First-principles data

[HSE06] oxygen vacancy (V_O) close to the interface between amorphous Al₂O₃ and amorphous SiO₂, 1.2 Å into the amorphous Al2O3 from interface 1, at a site bonded to 3 Al (remark: one site in one model; a metastable level; a nearby site is lower; a lower state of another sort isn't counted; includes a wider rearrangement of the stack; a lower structure may be missing; this method missed its lab check; includes rebonding): vertical level above valence band of amorphous Al2O3 (charge +1 to +2) = 1.37 eV, relaxation energy after the vertical transition (charge +1 to +2) = 2.44 eV, mass-weighted displacement ΔQ between the charge states (+2/+1) = 15.1 amu^½ Å